Simulation summary

Q: What does DFT-HSE06 give for Rh4RuFe [Pmmm]?
A: The calculated energy band gap is 0.00 eV.